Simulation summary

Q: What does HSE06 on r2SCAN geometries give for an O atom (bonded to 3 In and 1 Zn; 3.04 Å from the defect) at an O vacancy holding two H (charge 0; as two H on metals; the missing O was bonded to 2 In and 1 Zn; nearest metals In at 2.0 Å, Zn at 2.1 Å, In at 2.1 Å, Zn at 3.6 Å and Zn at 3.6 Å) in a-InGaZnO4 (low density, 5.53 g/cc) (remark: such values missed their lab check; a learned potential made the glass)?
A: The ¹⁷O quadrupolar coupling constant C_Q is -1.74 MHz.